Simulation summary

Within r2SCAN+rVV10 with HSE06 band edges, As2Te3(201) on top of SrSe(100) is found to have a hole barrier from As2Te3 into SrSe of 0.164 eV and an electron barrier from SrSe into As2Te3 of -2.11 eV.
Within r2SCAN+rVV10 with HSE06 band edges, I4/mmm Ba2SnO4(001) on P-43n Ag3PO4(100) is found to have a hole barrier from Ba2SnO4 into Ag3PO4 of -0.479 eV and an electron barrier from Ag3PO4 into Ba2SnO4 of 2.17 eV.
Cmc21 Si2N2O(110) on R-3c AlF3(01-12) was studied in r2SCAN+rVV10 with HSE06 band edges, where its hole barrier from Si2N2O into AlF3 equals 7.98 eV and its electron barrier from AlF3 into Si2N2O equals 3.88 eV.
NaHF2(01-12) on top of GaAs(110) was studied in r2SCAN+rVV10 with HSE06 band edges, where its hole barrier from NaHF2 into GaAs equals -5.29 eV and its electron barrier from GaAs into NaHF2 equals 2.81 eV.
Within r2SCAN+rVV10 with HSE06 band edges, Se(10-10) on top of CuInS2(110), lattice match 3 is found to have a hole barrier from Se into CuInS2 of -0.00474 eV and an electron barrier from CuInS2 into Se of 0.382 eV.
CuAlSe2(110) on top of CuInS2(110), lattice match 2 was studied in r2SCAN+rVV10 with HSE06 band edges, where its hole barrier from CuAlSe2 into CuInS2 equals -0.00550 eV and its electron barrier from CuInS2 into CuAlSe2 equals 1.12 eV.
Within r2SCAN+rVV10 with HSE06 band edges, GaAs(110) on top of CsS(011) is found to have a hole barrier from GaAs into CsS of 0.236 eV and an electron barrier from CsS into GaAs of -1.16 eV.
Within r2SCAN+rVV10 with HSE06 band edges, CeO2(111) on top of B4C(010) is found to have a hole barrier from CeO2 into B4C of -1.58 eV and an electron barrier from B4C into CeO2 of -1.88 eV.
Within r2SCAN+rVV10 with HSE06 band edges, TiO2(110) [P42/mnm] on top of ε-GaSe(0001) is found to have a hole barrier from TiO2 into GaSe of -2.39 eV and an electron barrier from GaSe into TiO2 of -0.792 eV.
Within r2SCAN+rVV10 with HSE06 band edges, P-3m1 Hf2N2S(01-11) on Fm-3m MgS(100) is found to have a hole barrier from Hf2N2S into MgS of 1.36 eV and an electron barrier from MgS into Hf2N2S of -0.726 eV.
Within r2SCAN+rVV10 with HSE06 band edges, K2SnCl6(100) on top of SrTe(100) is found to have a hole barrier from K2SnCl6 into SrTe of -4.29 eV and an electron barrier from SrTe into K2SnCl6 of -2.79 eV.
Within r2SCAN+rVV10 with HSE06 band edges, BaTe(100) on top of cubic ZnS(110) is found to have a hole barrier from BaTe into ZnS of 1.01 eV and an electron barrier from ZnS into BaTe of -0.353 eV.
Within r2SCAN+rVV10 with HSE06 band edges, NaI(100) on top of SrBi2O4(100) is found to have a hole barrier from NaI into SrBi2O4 of -0.100 eV and an electron barrier from SrBi2O4 into NaI of 0.835 eV.
Na2Te(111) on top of MoSe2(0001) was studied in r2SCAN+rVV10 with HSE06 band edges, where its hole barrier from Na2Te into MoSe2 equals 0.637 eV and its electron barrier from MoSe2 into Na2Te equals 1.96 eV.
NiO(100) on top of Si(100) was studied in r2SCAN+rVV10 with HSE06 band edges, where its hole barrier from NiO into Si equals -1.98 eV and its electron barrier from Si into NiO equals 1.53 eV.
Within r2SCAN+rVV10 with HSE06 band edges, P4/nmm AgLaOS(102) on P4mm BaTiO3(100) is found to have a hole barrier from AgLaOS into BaTiO3 of 1.53 eV and an electron barrier from BaTiO3 into AgLaOS of 0.636 eV.
cubic GaN(110) on top of MgAl2O4(110) was studied in r2SCAN+rVV10 with HSE06 band edges, where its hole barrier from GaN into MgAl2O4 equals 1.94 eV and its electron barrier from MgAl2O4 into GaN equals -2.32 eV.
Cu2O(110) on top of Mg2GeO4(110), lattice match 2 was studied in r2SCAN+rVV10 with HSE06 band edges, where its hole barrier from Cu2O into Mg2GeO4 equals 2.60 eV and its electron barrier from Mg2GeO4 into Cu2O equals -0.695 eV.
R-3 La4Ti3O12(10-14) on Fd-3m Si(100) was studied in r2SCAN+rVV10 with HSE06 band edges, where its hole barrier from La4Ti3O12 into Si equals -3.31 eV and its electron barrier from Si into La4Ti3O12 equals 0.0702 eV.
MgGeAs2(110) on top of K2PtCl6(100) was studied in r2SCAN+rVV10 with HSE06 band edges, where its hole barrier from MgGeAs2 into K2PtCl6 equals 2.52 eV and its electron barrier from K2PtCl6 into MgGeAs2 equals 1.11 eV.
Within r2SCAN+rVV10 with HSE06 band edges, triclinic HfZrO4(110) [baddeleyite (110)] on top of NaMgAs(101) is found to have a hole barrier from HfZrO4 into NaMgAs of -3.02 eV and an electron barrier from NaMgAs into HfZrO4 of 0.594 eV.
Fm-3m CeO2(111) on P-3m1 Pd3P2S8(0001) was studied in r2SCAN+rVV10 with HSE06 band edges, where its hole barrier from CeO2 into Pd3P2S8 equals 0.0289 eV and its electron barrier from Pd3P2S8 into CeO2 equals 0.983 eV.
P-3m1 TiS2(0001) on P42/mnm NiF2(110) was studied in r2SCAN+rVV10 with HSE06 band edges, where its hole barrier from TiS2 into NiF2 equals 2.97 eV and its electron barrier from NiF2 into TiS2 equals -2.41 eV.
rhombohedral GeTe(11-20) on top of Nd2O3(01-11) was studied in r2SCAN+rVV10 with HSE06 band edges (remark: 4f levels left out), where its hole barrier from GeTe into Nd2O3 equals 2.59 eV and its electron barrier from Nd2O3 into GeTe equals -1.98 eV.